When As2K2S6Sn (P-3, #147) is calculated with HSE06, the computed direct band gap is 2.23 eV.